Simulation summary

Compound  Space group  System  Method  Density of states within about 0.4 eV of the Fermi level [states/eV per atom]
nickel monosilicide  Pmmn  Al_Si center, Al doping level: 12.5%  PBEsol  0.221